First-principles data

When cubic SrHfO3 (under uniaxial strain of +1.6% in the [110] direction) is calculated with PBE, the average volume per atom is 14.3 Å³ per atom. When Si3Ge5 (Pm) (-1% biaxial strain in the (010) plane) is calculated with PBE, the strain energy is 2.412 meV/atom and the average in-plane normal stress (+ tensile, − compressive) is -1.706 GPa. We ran HSE06@PBE on ZrSi5N8 (Pm) (biaxially strained by +1.5% in the (010) plane) and found that its calculated smallest valence-to-conduction band gap at the same k-point is 3.749 eV. We ran PET-MAD-S 1.6 (machine-learned potential) on Cu2InAlSe4 (P-3m1) (under uniaxial strain of +2.25% in the [11-20] direction) and found that its strain energy is 2.129 meV/atom and its uniaxial stress (tension positive) is 1.232 GPa. When CdMnPI (Cm) (biaxially strained by +2% in the (001) plane) is calculated with LDA, the magnetization M is 0.00 Bohr magnetons per atom. When BiVSe4 (P21/m) (initial structure: P21) is calculated with LDA (remark: doubtful), the electron effective mass is 1.13 m_0. When CuSnO3 (R32) is calculated with MACE-MPA-0 (machine-learned potential), the average volume per atom is 11.7 Å³ per atom. We ran PBE on ε-Ag3Sn (Pmmn) (biaxially strained by +0.8% in the (010) plane) and found that its calculated energy band gap is 0.00 eV. Experiment gives unstrained Ag3Sn (Pmmn) a band gap of 0 eV (a metal, no gap).